DFT results

## trititanium aluminide [P63/mmc], +2.4% [0001]/[1-100] shear strain
MEAM (force field) results
energy relative to the unstrained cell: 1.387 meV/atom
shear stress: 1.089 GPa